Calculated properties

CH2 adsorbed on Rh(211); rev-vdW-DF2 (remark: this method missed its lab check); formation energy (against CH4(g) and H2(g)): 0.52 eV
Σ9 (111)/(-1-15)[1-10] asymmetric tilt grain boundary in CsCl-type RhAl; r²SCAN (remark: not checked against measurements); grain boundary energy: 1.756 J/m²; excess volume per area: 0.47 Å
alpha-aluminum oxide in R-3c, #167, Ir at an interstitial site, net magnetization 0 μB (q = -1), 1 μB (q = -2); DD-r2SCAN (remark: the same atoms are lower as another defect; one vibration describes it poorly; from an extrapolated curve; such barriers missed their lab check, and real ones can be far lower); Marcus capture barrier (electron capture at charge -1): 0.05 eV
amorphous In-Ga-Zn oxide (In:Ga:Zn = 3:1:2), O atom (neighbours Zn at 2.02 Å (which has 4 O), Zn at 2.02 Å (4 O), In at 2.08 Å (5 O), In at 2.10 Å (5 O); 2.67 Å from the defect) at an O vacancy (charge +2; the missing O was bonded to 4 In; nearest metals In at 2.0 Å, In at 2.3 Å, In at 2.4 Å, In at 2.4 Å and Ga at 3.3 Å); HSE06 on r2SCAN geometries (remark: such values missed their lab check; a learned potential made the glass; includes a lasting rearrangement of the glass; the sign means little, as η is near 1); quadrupole coupling C_Q of ¹⁷O: 3.37 MHz; field-gradient asymmetry η: 0.95